Calculated properties

formula  symmetry  case  experiment  functional  remark  result
ordered Ag7Sn0.5Ge0.5  #38  -  -  vdW-DF2  -  density of states within about 0.4 eV of the Fermi level 0.283 states/eV per atom
HfZrSe2Te2  #164  neutral missing Zr atom (VZr), cell size N_atoms = 48  -  r²SCAN+D3(BJ)  doubtful: the cell, or its vacuum, may be too small for this result  density of states within about 0.4 eV of the Fermi level 0.162 states/eV per atom
CaPd4Sn2  #140  -  -  DFT (r2SCAN)  -  density of states within about 0.4 eV of the Fermi level 0.380 states/eV per atom
Ni3CuAl2  P4/mmm  neutral Ni-on-Cu antisite, 24-atom cell  -  LAK  doubtful: the average over energy may be far from the value at the Fermi level itself, and can even change the other way  density of states within about 0.4 eV of the Fermi level 0.550 states/eV per atom
Ca2LaRh  #63  Co incorporated on the Rh sublattice (CoRh), substitution level 1/6  -  hybrid DFT (HSE06)  -  density of states within about 0.4 eV of the Fermi level 0.609 states/eV per atom
NbMo2RuN4  #156  -  -  hybrid DFT (HSE06)  -  density of states within about 0.4 eV of the Fermi level 0.355 states/eV per atom
Sr5Si2As  #140  -  -  r²SCAN+SOC  -  density of states within about 0.4 eV of the Fermi level 0.307 states/eV per atom
Rh7Ge  #25  -  -  r²SCAN+rVV10  -  density of states within about 0.4 eV of the Fermi level 1.252 states/eV per atom
URhAl  #189  -  ordered moment = 0.94 μB (ZrNiAl type, for U, polarized neutron diffraction)  PBEsol+SOC  -  density of states within about 0.4 eV of the Fermi level 1.695 states/eV per atom; largest spin moment on one atom 1.361 μB; largest orbital moment on one atom, in size 1.496 μB
Ba2Pt6BGe  #166  -  -  MS-B86bl  -  density of states within about 0.4 eV of the Fermi level 0.300 states/eV per atom
Au2AgIn2Sn  #115  Li incorporated on the Au sublattice (LiAu), substitution level 1/8  -  DFT (r2SCAN)  -  density of states within about 0.4 eV of the Fermi level 0.343 states/eV per atom
AgAl5  #164  Pb incorporated on the Al sublattice (PbAl) (site 1 of 3), substitution level 1/20  -  DFT (r2SCAN)  -  density of states within about 0.4 eV of the Fermi level 0.364 states/eV per atom
B11 TiAu  #129  Zn incorporated on the Ti sublattice (ZnTi), substitution level 1/16  -  DFT (r2SCAN)  -  density of states within about 0.4 eV of the Fermi level 0.616 states/eV per atom
La2Pd6B  #164  neutral Pd-on-La antisite (PdLa), cell size N_atoms = 27  -  DFT-PBEsol  -  density of states within about 0.4 eV of the Fermi level 0.339 states/eV per atom
Mg6In2N  Fm-3m  -  -  HISS  -  density of states within about 0.4 eV of the Fermi level 0.350 states/eV per atom
purple plague (gold dialuminide)  -  Li incorporated on the Al sublattice (LiAl), substitution level 1/32  -  DFT (r2SCAN)  doubtful  density of states within about 0.4 eV of the Fermi level 0.334 states/eV per atom
WAl5  #182  -  -  HSE12s  -  density of states within about 0.4 eV of the Fermi level 0.160 states/eV per atom
In2AlSb3  #59  -  -  HISS  -  density of states within about 0.4 eV of the Fermi level 0.247 states/eV per atom
A15 Nb3Sn  Pm-3n  -  -  DFT (LDA)  -  density of states within about 0.4 eV of the Fermi level 1.202 states/eV per atom
Co2Pt  #139  -  -  DFT-PBEsol  -  density of states within about 0.4 eV of the Fermi level 1.041 states/eV per atom; spin polarisation near the Fermi level -50.48 %; largest spin moment on one atom 1.795 μB
Cr3GaHfSe8  #160  neutral missing Se atom (VSe) (next to 2 Cr and 1 Hf), cell size N_atoms = 26  -  DFT-PBEsol  doubtful: the moment doesn't fit the electron count, so bands are partly filled on this k-mesh  density of states within about 0.4 eV of the Fermi level 0.275 states/eV per atom; spin polarisation near the Fermi level 9.24 %; net spin moment of the cell 18.64 μB; largest spin moment on one atom 3.123 μB
La3AgAl3Ge2  #157  neutral Ge self-interstitial (Ge_i), cell size N_atoms = 27  -  HSE03  -  density of states within about 0.4 eV of the Fermi level 0.353 states/eV per atom
V3FeGaSe8  R3m  neutral Fe-on-V antisite, 26-atom cell  -  r²SCAN+rVV10  doubtful: the cells may differ in a second way, such as a distortion that only some of them made, so their differences needn't come from the stated change  density of states within about 0.4 eV of the Fermi level 0.404 states/eV per atom; spin polarisation near the Fermi level 47.60 %; net spin moment of the cell 16.99 μB; largest spin moment on one atom 3.201 μB
Hf2ZrN  Cmmm  B substituting for N, 1 in 9  -  DFT (r2SCAN)  -  density of states within about 0.4 eV of the Fermi level 0.557 states/eV per atom